With DD-PBE0, we obtain for amorphous indium tungsten zinc oxide (In:W:Zn = 3:1:2 in atomic ratio) with interstitial hydrogen (155-atom cell, configuration 1) (remark: a learned potential made the glass; the activation energy is too high, to judge by measurements on In-Ga-Zn oxides) an activation energy for long-range migration out of the deepest trap site, charge +1 of 1.10 eV. Calculations on interstitial hydrogen in amorphous tin zinc oxide (Sn:Zn = 1:1) (155-atom cell, configuration 4) with HISS (remark: a learned potential made the glass; the activation energy is too high, to judge by measurements on In-Ga-Zn oxides) yield an activation energy for long-range migration out of the deepest trap site, charge +1 of 1.49 eV. With DD-PBE0, we obtain for H interstitial defect in amorphous SnO2 (sample average) (remark: a learned potential made the glass; the activation energy is too high, to judge by measurements on In-Ga-Zn oxides) an activation energy for long-range migration out of the deepest trap site, charge +1 of 1.33 eV. With HISS, we obtain for interstitial hydrogen in amorphous indium zinc oxide (In:Zn = 1:2) (156-atom cell, configuration 7) (remark: a learned potential made the glass; the activation energy is too high, to judge by measurements; corrected for the glass's own relaxation) an activation energy for long-range migration out of the deepest trap site, charge +1 of 1.00 eV. Calculations on amorphous indium gallium magnesium oxide (In:Ga:Mg = 1:1:1 in atomic ratio) with interstitial hydrogen (154-atom cell, configuration 6) with DD-PBE0 (remark: a learned potential made the glass; the activation energy is too high, to judge by measurements on In-Ga-Zn oxides) yield an activation energy for long-range migration out of the deepest trap site, charge +1 of 1.32 eV. With DFT (r2SCAN), we obtain for an O vacancy in amorphous In-Ga-Zn oxide (In:Ga:Zn = 10:1:1) (177-atom sample no. 1) (remark: a learned potential made the glass; not checked against measurements; a lower path may be missing) an activation energy for long-range migration out of the deepest trap site, charge +2 of 1.66 eV. With DFT (r2SCAN), we obtain for amorphous indium tin zinc oxide (In:Sn:Zn = 4:1:1 in atomic ratio) with interstitial hydrogen (150-atom cell, configuration 3) (remark: a learned potential made the glass; the activation energy is too high, to judge by measurements on In-Ga-Zn oxides) an activation energy for long-range migration out of the deepest trap site, charge +1 of 1.19 eV. With DFT (r2SCAN), we obtain for interstitial hydrogen in amorphous indium tungsten oxide (In:W = 5:1) (165-atom cell, configuration 5) (remark: a learned potential made the glass; the activation energy is too high, to judge by measurements on In-Ga-Zn oxides) an activation energy for long-range migration out of the deepest trap site, charge +1 of 1.04 eV. With DFT (r2SCAN), we obtain for interstitial hydrogen in amorphous indium silicon oxide (In:Si = 5:1) (sample average) (remark: a learned potential made the glass; the activation energy is too high, to judge by measurements on In-Ga-Zn oxides) an activation energy for long-range migration out of the deepest trap site, charge +1 of 1.36 eV.